DFT results

r2SCAN predicts that V₈B in Cmcm, orthorhombic has a volume per atom of 12.5 Å^3/atom.
r2SCAN gives Sr4SnO5 in P1 a volume per atom of 17.1 Å^3/atom.
r2SCAN gives Th₄CoC₃ in Pm3̄m, cubic a volume per atom of 19.5 Å^3/atom.
r2SCAN predicts that In₃O₄ in C2/c, monoclinic has a volume per atom of 13.8 Å^3/atom.